{"formula": "(101)-oriented alpha-cristobalite SiO₂ with 4.9 Q3 Si-OH surface sites per nm²", "case": "band of the Si-O stretch of OH bonded to Si (3 modes per cell) at the reacting site after the step O-HfCl3* + N2H4 → O-HfCl2(NHNH2)* + HCl (earlier: HfCl4 binds at O-H and loses Cl as HCl), 1.6 nm² surface cell", "xc": "PBEsol", "remark": "another conformer than in r2SCAN+rVV10; the product may have lower forms", "avg. bond length (stretching bonds) [Å]": 1.626}